DFT results

Calculations on ScGaAg<sub>2</sub>S<sub>4</sub> (space group I-4, #82) with DFT (PBEsol) yield a static dielectric constant of 10.

With PET-OMAD-S (machine-learned potential), we obtain for Li<sub>2</sub>Rb<sub>2</sub>SeTe (space group P4mm, #99) (on the lattice of K2Li2SeTe) (remark: without LO-TO splitting) a highest optical phonon frequency at Γ of 353 cm⁻¹.

With r2SCAN meta-GGA, we obtain for elpasolite ScLiK<sub>2</sub>F<sub>6</sub> a cell volume per atom of 13 Å³/atom.

With rigid-ion Morse (force field), we obtain for rock-salt BaO (space group Fm-3m) a cell volume per atom of 21 Å³/atom.

With optPBE-vdW, we obtain for AlMn<sub>2</sub>Ge (space group I4mm, #107) a computed band-gap energy of 0.0 eV.

Calculations on Al<sub>2</sub>NP (space group R3m, #160) (at 2.5 GPa) with r2SCAN meta-GGA yield an a-axis length of 3.433 angstrom, a unit-cell parameter c of 17.27 angstrom, a density of 2.797 g/cm^3, an average distance from each atom to its closest neighbor of 2.014 angstrom, a shortest N nearest-neighbour distance of 1.888 angstrom and a distance from N to its farthest first-shell neighbor of 2.049 angstrom.

With DFT (PBEsol), we obtain for CaCs<sub>2</sub>Cl<sub>2</sub>I<sub>2</sub> (space group I4/mmm, #139) (+3% uniaxial strain along [100], other dimensions held) (remark: without LO-TO splitting) a highest optical phonon frequency at Γ of 243 cm⁻¹.

Calculations on AlRuMg<sub>2</sub> (space group P6<sub>3</sub>/mmc, #194) with DFT (PBEsol) yield an average DOS within approximately ±0.2 eV of the Fermi level of 0.462 states/eV per atom.

Calculations on MgCa<sub>2</sub>PAs (space group Cmc2<sub>1</sub>, #36) with HSE06 hybrid DFT yield a computed band-gap energy of 2.1 eV.

Calculations on CdZn4O5 (space group C2/m) with MACE-MPA-0 (machine-learned potential) yield a cell volume per atom of 11 Å³/atom.

With DFT-LDA, we obtain for B19 PtV (+1.6% uniaxial strain along [010], other dimensions held) an average DOS within approximately ±0.2 eV of the Fermi level of 1.016 states/eV per atom and a ⟨v<sub>F</sub>⟩ of 3.035 10⁵ m/s.

With r2SCAN meta-GGA, we obtain for In<sub>4</sub>BrCl<sub>3</sub> (space group Cm, #8) a m<sub>h</sub>* (harmonic average over directions) of 0.404 m_e, a highest Γ-point phonon frequency of the simulation cell of 140.4 cm⁻¹ and a mixing energy relative to InCl and InBr in the Cmcm structure of 4.182 meV per atom.

With LAK, we obtain for Pt<sub>2</sub>Ir (space group P-3m1, #164) a cell volume per atom of 16 Å³/atom.

With r2SCAN meta-GGA, we obtain for Sc3Zr2TiCo6 (space group Cmmm) (remark: doubtful; without LO-TO splitting) a highest optical phonon frequency at Γ of 289 cm⁻¹.

With MS-B86bl, we obtain for Pt<sub>2</sub>YLa (space group Amm2, #38) (-0.8% biaxial strain in the (001) plane) an average DOS within approximately ±0.2 eV of the Fermi level of 0.670 states/eV per atom, a ⟨v<sub>F</sub>⟩ of 4.719 10⁵ m/s, an elastic strain energy of 1.303 meV per atom and a ⟨σ<sub>∥</sub>⟩ (tension positive) of -1.058 GPa.

Calculations on SnCdLi<sub>2</sub>Te<sub>4</sub> (space group I-4, #82) with rVV10 yield a m<sub>h</sub>* (harmonic average over directions) of 0.348 m_e.